Computed values

When an Au dopant on a Rh site in RhSi (Pnma, orthorhombic) is calculated with PBEsol on r²SCAN geometries (remark: not checked against measurements), the solution energy (against bulk Au and bulk Rh) is 1.71 eV.
We ran detailed balance with unit sticking on rev-vdW-DF2 on Ni(iPr-amd)2 adsorbed on Al-terminated Ni2Al3(10-11) (iPr-amd: N,N'-diisopropylacetamidinate) (remark: this method missed its lab check on binding energies; some starts fell apart, so it may be short-lived) and found that its log10 of the desorption rate constant in s⁻¹ (200 °C) is -32.2, its log10 of the desorption rate constant in s⁻¹ (300 °C) is -22.7 and its log10 of the desorption rate constant in s⁻¹ (400 °C) is -16.0.